gas-phase dissociative ionization e⁻ + EtCpH → C7H9⁺ (SMILES C[CH]C1=CC=CC1) + H + 2 e⁻, parent molecule: 1-ethylcyclopentadiene by PBE0-D3(BJ)//ωB97X-D3(BJ) -> reaction threshold energy from thermochemistry at 0 K 9.71 eV
the gas-phase reaction Rh(allyl)(cod) + NH3 → Rh(NH2)(cod) + propene, cod: 1,5-cyclooctadiene by ωB97M-V//PBE0-D3(BJ) (remark: not checked against measurements; the saddle lies below the separated products; the barrier from the reactants' complex may be much higher) -> one-step activation enthalpy at 298 K relative to the separated reactants 80.9 kJ mol⁻¹, Δ‡G (one step, 298 K, 1 bar, from separated reactants) 128 kJ mol⁻¹, Δ‡G (one step, 500 K, 1 bar, from separated reactants) 160 kJ mol⁻¹, Δ‡G (one step, 700 K, 1 bar, from separated reactants) 192 kJ mol⁻¹
Mo(C6H6)(CO)3/O2 thermal ALD process for Mo on Mo(110), doses: 10 Pa for 2 s then 100 Pa for 10 s, with 5 s purges by a mean-field microkinetic model on RPBE//rev-vdW-DF2 (worse than guessing on published processes) (remark: this model missed its lab check; the model has no sink for the precursor's carbon, so any that stays limits growth; saturation is unsure, as dense layers rebuild the surface; unlimited, CVD-like growth from an endless supply of gas, with solid Mo2C favoured; the precursor alone deposits more if its residues can form a compound) -> net Mo atom uptake per ALD cycle at 300 °C 630 atoms/nm², net Mo atom uptake per ALD cycle at 400 °C 120 atoms/nm²
amorphous Al2O3 surface with an OH density of 7.2 nm⁻², MoCl5 adsorbed on a full inhibitor layer of 1,3-diisopropylimidazol-2-ylidene (bound by IiPr → IiPr*; 0.9 per nm²), 1.11 nm² periodic slab model by transition-state theory on r2SCAN+rVV10 (remark: not checked against measurements; one patch of a glass that a learned potential made; the slab has a lower form; with estimated vibrations) -> Arrhenius parameter E_a of molecular desorption at 400 °C 1.98 eV, lg(A/s⁻¹) for desorption of the undissociated molecule, T = 400 °C 19.4, base-10 logarithm of the rate constant for desorption of the intact molecule in s⁻¹ at 250 °C 0.4, base-10 logarithm of the rate constant for desorption of the intact molecule in s⁻¹ at 400 °C 4.6, base-10 logarithm of the rate constant for desorption of the intact molecule in s⁻¹ at 550 °C 7.3